r²SCANh gives Sr$_{2}$Ta$_{2}$O$_{7}$ (strontium pyrotantalate) (Cmcm) an optical dielectric constant of 3.94, a frequency of the lowest Γ-point optical mode of 6 1/cm and a maximum zone-center phonon frequency with LO-TO splitting of 894 1/cm. r²SCAN gives Cd1 O4 Rb2 Sn1 (I-4) an optical dielectric constant of 3.30, a frequency of the lowest Γ-point optical mode of 69 1/cm, a maximum zone-center phonon frequency with LO-TO splitting of 682 1/cm and an average polar-mode frequency ⟨ω⟩ of 100 1/cm.